Compound	Space group	System	Method	Remark	Ballistic conductance [G₀]	Ballistic conductance per cross-sectional area [×10¹⁵ S/m²]	Ratio to the bulk's ballistic conductance per area	Ratio to the bulk's conductivity (at the same constant relaxation time)
Pd2Al3	P-3m1	free-standing 0.63 nm diameter [0001] nanowire, 10 atoms per repeat, as Al6Pd4, 300 K, current along the wire	DFT (r2SCAN)	not checked against measurements; gapped, so only thermal carriers conduct and the value is very unsure	0.0174	0.0044	0.0100	0.0036